Computed values

the AlxGa1−xP (x = 0.8125)/InxGa1−xP (x = 0.3125) interface grown on GaP(001) was studied in HSE06 with spin–orbit coupling, where its conduction band offset of In0.3125Ga0.6875P with respect to Al0.8125Ga0.1875P equals 0.386 eV, its valence band offset of Al0.8125Ga0.1875P with respect to In0.3125Ga0.6875P equals -0.617 eV, its calculated band gap of Al0.8125Ga0.1875P equals 2.21 eV and its calculated band gap of In0.3125Ga0.6875P equals 1.98 eV.
Co2Si on Ge(110) was studied in r2SCAN, where its interface energy equals 1.45 J/m2.
Within r2SCAN+rVV10 with HSE06 band edges, R-3m Ti5Al2C3(0001) on Ibam SiSe2(010) (remark: this method failed a lab check: a barrier's change between two metals on one substrate) is found to have a Schottky barrier Φ_n of 1.57 eV and a Schottky barrier Φ_p of 1.08 eV.
cubic CdTe(110)/orthorhombic MoO3(100) was studied in r2SCAN+rVV10 with HSE06 band edges, where its valence band offset of CdTe with respect to MoO3 equals 3.00 eV and its conduction band offset of CdTe with respect to MoO3 equals 1.09 eV.
Within r2SCAN+D4, the (10-17) surface of Bi4Se3S3 [R3m] is found to have a specific surface energy of 0.5 J/m2.
Within G₀W₀@r2SCAN, Mg2InSbO6 [R3] is found to have a calculated E_g,dir − E_g (G0W0, no excitonic effects) of 0.11 eV.
cubic Na3OCl(110) deposited on cubic BeTe(110) was studied in r2SCAN+rVV10, where its work of separation W_sep equals 0.198 J/m2, its shortest interatomic distance across the interface equals 3.22 Å and its potential step due to the interface dipole equals -0.551 eV.
tetragonal Nb5Si3(110) deposited on monoclinic Zn3Mo2O9(001) was studied in r2SCAN+rVV10 (remark: this method failed a lab check: work of separation), where its work of separation W_sep equals 2.41 J/m2.
Within a dielectric-dependent hybrid with spin–orbit coupling, the BaZrO3/Ba0.5Ca0.5Zr0.25Hf0.75O3 interface grown on BaZrO3(001) is found to have a valence band offset of BaZrO3 with respect to Ba0.5Ca0.5Zr0.25Hf0.75O3 of 0.217 eV, a calculated band gap of BaZrO3 of 5.16 eV and a calculated band gap of Ba0.5Ca0.5Zr0.25Hf0.75O3 of 5.89 eV.
Within r2SCAN+rVV10, cubic Ag(110) deposited on cubic Cu2O(110), coincidence cell 2 (remark: this method failed a lab check: work of separation) is found to have a work of separation W_sep of 1.75 J/m2.
Within r2SCAN+rVV10 with HSE06 band edges, cubic GaP(110)/orthorhombic BaZnOS(110) is found to have a valence band offset of GaP with respect to BaZnOS of 0.736 eV and a conduction band offset of GaP with respect to BaZnOS of -0.429 eV.
hexagonal V2AlC(0001) deposited on hexagonal GaS(0001) was studied in r2SCAN+rVV10, where its shortest interatomic distance across the interface equals 2.31 Å and its potential step due to the interface dipole equals 0.0705 eV.
tetragonal Bi2MgO6(100)/orthorhombic ZrO2(100) was studied in r2SCAN+rVV10 with HSE06 band edges, where its valence band offset of Bi2MgO6 with respect to ZrO2 equals -0.401 eV and its conduction band offset of Bi2MgO6 with respect to ZrO2 equals -4.83 eV.
cubic ZnAl2O4(110)/tetragonal Si3Ge(112) [diamond structure (110)] was studied in r2SCAN+rVV10 with HSE06 band edges, where its valence band offset of ZnAl2O4 with respect to Si3Ge equals -3.72 eV and its conduction band offset of ZnAl2O4 with respect to Si3Ge equals 1.49 eV.
a hexagonal MoC(10-11) contact to rhombohedral Ca2PI(0001) was studied in r2SCAN+rVV10 with HSE06 band edges (remark: this method failed a lab check: a barrier's change between two metals on one substrate), where its Schottky barrier Φ_n equals 0.615 eV and its Schottky barrier Φ_p equals 1.71 eV.
Within r2SCAN+rVV10 with HSE06 band edges, hexagonal BeO(10-10)/TiO2(110) [P4_2/mnm], coincidence cell 3 is found to have a valence band offset of BeO with respect to TiO2 of -0.280 eV and a conduction band offset of BeO with respect to TiO2 of 5.94 eV.